Li<sub>2</sub>CaMg<sub>2</sub>HfN<sub>4</sub> in No. 164 by r2SCAN+rVV10 → D<sub>calc</sub> 4.94 g/cm^3, energy above the convex hull of competing phases 84 meV/atom, cohesive energy per atom 4.66 eV/atom
K<sub>11</sub>Zr<sub>26</sub>N<sub>39</sub> in No. 2 by r2SCAN → D<sub>calc</sub> 4.97 g/cm^3, energy above the convex hull of competing phases 36 meV/atom, cohesive energy per atom 6.06 eV/atom, DOS(E<sub>F</sub>) 0.28 per eV per atom
ZnP<sub>2</sub> in No. 33 by r2SCAN+rVV10 → D<sub>calc</sub> 3.62 g/cm^3, energy above the convex hull of competing phases -106 meV/atom, cohesive energy per atom 3.24 eV/atom [observed: ZnP2 (phase not stated): density 3.51 g/cm³]
Ti<sub>3</sub>TaVO<sub>11</sub> in No. 11 by r2SCAN+rVV10 → D<sub>calc</sub> 4.93 g/cm^3, energy above the convex hull of competing phases 63 meV/atom, cohesive energy per atom 6.79 eV/atom
NaSn<sub>6</sub>Ge<sub>24</sub>TcTe<sub>32</sub> in No. 8 by r2SCAN+rVV10 → D<sub>calc</sub> 6.13 g/cm^3, energy above the convex hull of competing phases 62 meV/atom, cohesive energy per atom 3.31 eV/atom, DOS(E<sub>F</sub>) 0.00 per eV per atom
gamma-Mg<sub>2</sub>GeO<sub>4</sub> by r2SCAN → D<sub>calc</sub> 4.39 g/cm^3, energy above the convex hull of competing phases -18 meV/atom, cohesive energy per atom 5.23 eV/atom [observed: density 4.38 g/cm³ (spinel)]
SnSi<sub>2</sub>S<sub>6</sub> in No. 43 by r2SCAN+rVV10 → D<sub>calc</sub> 2.70 g/cm^3, energy above the convex hull of competing phases 35 meV/atom, cohesive energy per atom 4.15 eV/atom
Hf<sub>4</sub>Ge<sub>2</sub>N<sub>3</sub> in No. 164 by r2SCAN → D<sub>calc</sub> 11.70 g/cm^3, energy above the convex hull of competing phases 274 meV/atom, cohesive energy per atom 6.45 eV/atom, DOS(E<sub>F</sub>) 0.15 per eV per atom
LuMnP in No. 62 by r2SCAN → D<sub>calc</sub> 8.73 g/cm^3, energy above the convex hull of competing phases 152 meV/atom, cohesive energy per atom 4.69 eV/atom, DOS(E<sub>F</sub>) 0.21 per eV per atom
GdZr7O15F in P1 by PBE0 → D<sub>calc</sub> 6.08 g/cm^3, energy above the convex hull of competing phases 39 meV/atom
CaW<sub>6</sub>O<sub>12</sub> in No. 148 by r2SCAN → D<sub>calc</sub> 9.30 g/cm^3, energy above the convex hull of competing phases 76 meV/atom, cohesive energy per atom 6.57 eV/atom
LaO in No. 129 by r2SCAN → D<sub>calc</sub> 7.27 g/cm^3, energy above the convex hull of competing phases 64 meV/atom, cohesive energy per atom 6.39 eV/atom, DOS(E<sub>F</sub>) 0.45 per eV per atom
ordered In<sub>0.5</sub>Ga<sub>0.5</sub>N in No. 33 by r2SCAN → D<sub>calc</sub> 6.63 g/cm^3, energy above the convex hull of competing phases 16 meV/atom, cohesive energy per atom 4.06 eV/atom
Ba<sub>2</sub>CuP in No. 194 by r2SCAN+rVV10 → D<sub>calc</sub> 4.19 g/cm^3, energy above the convex hull of competing phases 122 meV/atom, cohesive energy per atom 3.71 eV/atom, DOS(E<sub>F</sub>) 0.18 per eV per atom
BiO<sub>2</sub> in No. 15 by r2SCAN+rVV10 → D<sub>calc</sub> 9.54 g/cm^3, energy above the convex hull of competing phases -13 meV/atom, cohesive energy per atom 3.92 eV/atom
Al2Li2S3Se in C2 by r2SCAN → D<sub>calc</sub> 2.45 g/cm^3, energy above the convex hull of competing phases 5 meV/atom, cohesive energy per atom 4.13 eV/atom
NaAgMgSiO<sub>4</sub> in No. 7 by r2SCAN → D<sub>calc</sub> 4.02 g/cm^3, energy above the convex hull of competing phases 25 meV/atom, cohesive energy per atom 5.02 eV/atom
Ta<sub>2</sub>Se<sub>3</sub> in No. 11 by r2SCAN → D<sub>calc</sub> 9.77 g/cm^3, energy above the convex hull of competing phases 19 meV/atom, cohesive energy per atom 5.55 eV/atom, DOS(E<sub>F</sub>) 0.38 per eV per atom [observed: density 10.04 g/cm³ (Mo2S3 type, X-ray density, X-ray diffraction)]
half-Heusler TaIrSn by r2SCAN → D<sub>calc</sub> 13.75 g/cm^3, energy above the convex hull of competing phases -182 meV/atom, cohesive energy per atom 6.73 eV/atom
Mn<sub>2</sub>Fe<sub>2</sub>Rh<sub>5</sub>Hg<sub>3</sub> in No. 25 by r2SCAN → D<sub>calc</sub> 11.48 g/cm^3, energy above the convex hull of competing phases 53 meV/atom, cohesive energy per atom 3.91 eV/atom, DOS(E<sub>F</sub>) 0.46 per eV per atom
A15 Nb3Pt in Pm-3n by r2SCAN → D<sub>calc</sub> 11.38 g/cm^3, energy above the convex hull of competing phases -15 meV/atom, cohesive energy per atom 6.70 eV/atom, DOS(E<sub>F</sub>) 1.36 per eV per atom [observed: density 11.5 g/cm³]
CsTi<sub>9</sub>C<sub>6</sub>O<sub>6</sub> in No. 12 by r2SCAN → D<sub>calc</sub> 4.21 g/cm^3, energy above the convex hull of competing phases 35 meV/atom, cohesive energy per atom 6.73 eV/atom, DOS(E<sub>F</sub>) 0.13 per eV per atom
Na<sub>3</sub>GeTeSe<sub>2</sub> in No. 14 by r2SCAN+rVV10 → D<sub>calc</sub> 3.76 g/cm^3, energy above the convex hull of competing phases 19 meV/atom, cohesive energy per atom 3.12 eV/atom
YAlBr<sub>6</sub> in No. 15 by r2SCAN → D<sub>calc</sub> 3.04 g/cm^3, energy above the convex hull of competing phases 6 meV/atom, cohesive energy per atom 3.66 eV/atom
YAl<sub>13</sub>N<sub>14</sub> in No. 21 by r2SCAN → D<sub>calc</sub> 3.46 g/cm^3, cohesive energy per atom 5.76 eV/atom
Y<sub>2</sub>HgTe<sub>4</sub> in No. 227 by r2SCAN+rVV10 → D<sub>calc</sub> 5.98 g/cm^3, energy above the convex hull of competing phases 30 meV/atom, cohesive energy per atom 3.98 eV/atom, DOS(E<sub>F</sub>) 0.03 per eV per atom
PdSn<sub>4</sub>Te<sub>4</sub> in No. 160 by r2SCAN+rVV10 → D<sub>calc</sub> 6.52 g/cm^3, cohesive energy per atom 3.23 eV/atom, DOS(E<sub>F</sub>) 0.266 per eV per atom
Ti32CuC28 in R32 by r2SCAN → D<sub>calc</sub> 4.84 g/cm^3, cohesive energy per atom 6.95 eV/atom, DOS(E<sub>F</sub>) 0.322 per eV per atom
ordered Hg<sub>0.25</sub>Zn<sub>0.75</sub>O in No. 4 by r2SCAN+rVV10 → D<sub>calc</sub> 7.47 g/cm^3, cohesive energy per atom 3.43 eV/atom
ZrTaRu<sub>2</sub> in No. 123 by r2SCAN → D<sub>calc</sub> 11.98 g/cm^3, cohesive energy per atom 7.08 eV/atom, DOS(E<sub>F</sub>) 0.757 per eV per atom
Ta<sub>48</sub>Ge<sub>15</sub>Se in No. 1 by r2SCAN → D<sub>calc</sub> 14.83 g/cm^3, energy above the convex hull of competing phases 11 meV/atom, cohesive energy per atom 7.24 eV/atom, DOS(E<sub>F</sub>) 0.48 per eV per atom
Hf<sub>3</sub>N<sub>4</sub> in No. 2 by PBEsol → D<sub>calc</sub> 10.83 g/cm^3, energy above the convex hull of competing phases 81 meV/atom [observed: Hf3N4 (cubic (c-Hf3N4), I-43d): density 13.06 g/cm³]